Computed values

According to HSE, Chevrel-phase lanthanum molybdenum sulfide (r2SCAN lattice parameters and atomic positions) has an areal ballistic conductance for transport normal to the (0001) plane of 0.232 ×10¹⁵ S/m², an areal ballistic conductance for transport normal to the (10-10) plane of 0.103 ×10¹⁵ S/m², an areal ballistic conductance for transport normal to the (11-20) plane of 0.102 ×10¹⁵ S/m² and an areal ballistic conductance for transport normal to the (10-11) plane of 0.156 ×10¹⁵ S/m².
At the GGA-PBEsol level, Mo6AgS8 [R-3] (r2SCAN lattice parameters and atomic positions) shows an areal ballistic conductance for transport normal to the (0001) plane of 0.249 ×10¹⁵ S/m², an areal ballistic conductance for transport normal to the (10-10) plane of 0.208 ×10¹⁵ S/m², an areal ballistic conductance for transport normal to the (11-20) plane of 0.207 ×10¹⁵ S/m² and an areal ballistic conductance for transport normal to the (10-11) plane of 0.216 ×10¹⁵ S/m².
According to r²SCAN, Nb3S4 [P63/m] (r2SCAN lattice parameters and atomic positions) has an areal ballistic conductance for transport normal to the (0001) plane of 0.308 ×10¹⁵ S/m², an areal ballistic conductance for transport normal to the (10-10) plane of 0.102 ×10¹⁵ S/m², an areal ballistic conductance for transport normal to the (11-20) plane of 0.102 ×10¹⁵ S/m² and an areal ballistic conductance for transport normal to the (10-11) plane of 0.287 ×10¹⁵ S/m².
According to r²SCAN with spin–orbit coupling, 6R-CaGe2 [R-3m] (r2SCAN structure) has an areal ballistic conductance for transport normal to the (0001) plane of 0.0567 ×10¹⁵ S/m², an areal ballistic conductance for transport normal to the (10-10) plane of 0.0755 ×10¹⁵ S/m², an areal ballistic conductance for transport normal to the (11-20) plane of 0.0756 ×10¹⁵ S/m² and an areal ballistic conductance for transport normal to the (10-11) plane of 0.0759 ×10¹⁵ S/m².
At the r²SCAN level, CuZrGe [Pnma] (at the r2SCAN equilibrium geometry, lattice constants ordered b < a < c) shows an areal ballistic conductance for transport normal to the (001) plane of 0.313 ×10¹⁵ S/m², an areal ballistic conductance for transport normal to the (100) plane of 0.456 ×10¹⁵ S/m², an areal ballistic conductance for transport normal to the (010) plane of 0.336 ×10¹⁵ S/m², an areal ballistic conductance for transport normal to the (110) plane of 0.361 ×10¹⁵ S/m², an areal ballistic conductance for transport normal to the (101) plane of 0.422 ×10¹⁵ S/m² and an areal ballistic conductance for transport normal to the (011) plane of 0.334 ×10¹⁵ S/m².
At the r²SCAN with spin–orbit coupling level, PtYGe [Pnma] (at the r2SCAN equilibrium geometry, lattice constants ordered b < a < c) shows an areal ballistic conductance for transport normal to the (111) plane of 0.460 ×10¹⁵ S/m².
At the TASK level, ScNi2In [Fm-3m] (remark: not checked against measurements) shows an areal ballistic conductance for transport normal to the (001) plane of 0.735 ×10¹⁵ S/m², an areal ballistic conductance for transport normal to the (110) plane of 0.817 ×10¹⁵ S/m², an areal ballistic conductance for transport normal to the (111) plane of 0.875 ×10¹⁵ S/m² and an orientation-averaged ballistic conductance per unit area of 0.814 ×10¹⁵ S/m².
At the r²SCAN with spin–orbit coupling level, La2Pd2In [P4/mbm] (r2SCAN structure) shows an areal ballistic conductance for transport normal to the (001) plane of 0.389 ×10¹⁵ S/m², an areal ballistic conductance for transport normal to the (100) plane of 0.381 ×10¹⁵ S/m², an areal ballistic conductance for transport normal to the (110) plane of 0.385 ×10¹⁵ S/m², an areal ballistic conductance for transport normal to the (101) plane of 0.408 ×10¹⁵ S/m² and an areal ballistic conductance for transport normal to the (111) plane of 0.416 ×10¹⁵ S/m².
At the GGA-PBEsol level, palladosilicide (dipalladium silicide) (r2SCAN lattice parameters and atomic positions) shows an areal ballistic conductance for transport normal to the (0001) plane of 0.479 ×10¹⁵ S/m², an areal ballistic conductance for transport normal to the (10-10) plane of 0.351 ×10¹⁵ S/m², an areal ballistic conductance for transport normal to the (11-20) plane of 0.360 ×10¹⁵ S/m² and an areal ballistic conductance for transport normal to the (10-11) plane of 0.440 ×10¹⁵ S/m².
According to r²SCAN with spin–orbit coupling, RhNbP [Pnma] (at the r2SCAN equilibrium geometry, lattice constants ordered b < a < c) has an areal ballistic conductance for transport normal to the (111) plane of 0.471 ×10¹⁵ S/m².
According to r²SCAN, NiYSi [Pnma] (at the r2SCAN equilibrium geometry, lattice constants ordered b < a < c) has an areal ballistic conductance for transport normal to the (001) plane of 0.377 ×10¹⁵ S/m², an areal ballistic conductance for transport normal to the (100) plane of 0.374 ×10¹⁵ S/m², an areal ballistic conductance for transport normal to the (010) plane of 0.631 ×10¹⁵ S/m², an areal ballistic conductance for transport normal to the (110) plane of 0.571 ×10¹⁵ S/m², an areal ballistic conductance for transport normal to the (101) plane of 0.378 ×10¹⁵ S/m² and an areal ballistic conductance for transport normal to the (011) plane of 0.591 ×10¹⁵ S/m².
At the LAK level, InCa2 [Pnma] (at the r2SCAN equilibrium geometry, lattice constants ordered b < a < c) shows an areal ballistic conductance for transport normal to the (001) plane of 0.150 ×10¹⁵ S/m², an areal ballistic conductance for transport normal to the (100) plane of 0.212 ×10¹⁵ S/m², an areal ballistic conductance for transport normal to the (010) plane of 0.243 ×10¹⁵ S/m², an areal ballistic conductance for transport normal to the (110) plane of 0.226 ×10¹⁵ S/m², an areal ballistic conductance for transport normal to the (101) plane of 0.188 ×10¹⁵ S/m² and an areal ballistic conductance for transport normal to the (011) plane of 0.222 ×10¹⁵ S/m².
At the LAK level, LuAuSi [P-6m2] (r2SCAN structure) shows an areal ballistic conductance for transport normal to the (0001) plane of 0.0945 ×10¹⁵ S/m², an areal ballistic conductance for transport normal to the (10-10) plane of 0.108 ×10¹⁵ S/m², an areal ballistic conductance for transport normal to the (11-20) plane of 0.109 ×10¹⁵ S/m² and an areal ballistic conductance for transport normal to the (10-11) plane of 0.112 ×10¹⁵ S/m².
According to GGA-PBEsol, CdCu2 Laves phase [P63/mmc] (remark: not checked against measurements) has an areal ballistic conductance for transport normal to the (0001) plane of 0.717 ×10¹⁵ S/m², an areal ballistic conductance for transport normal to the (10-10) plane of 0.817 ×10¹⁵ S/m², an areal ballistic conductance for transport normal to the (11-20) plane of 0.845 ×10¹⁵ S/m², an areal ballistic conductance for transport normal to the (10-11) plane of 0.805 ×10¹⁵ S/m² and an orientation-averaged ballistic conductance per unit area of 0.805 ×10¹⁵ S/m².
According to LAK, Zn2Lu [Imma] (r²SCAN geometry, a < b < c setting) has an areal ballistic conductance for transport normal to the (111) plane of 0.555 ×10¹⁵ S/m².
At the HSE level, L12 LaTl3 [Pm-3m] (r2SCAN structure) shows an areal ballistic conductance for transport normal to the (001) plane of 0.556 ×10¹⁵ S/m², an areal ballistic conductance for transport normal to the (110) plane of 0.561 ×10¹⁵ S/m² and an areal ballistic conductance for transport normal to the (111) plane of 0.552 ×10¹⁵ S/m².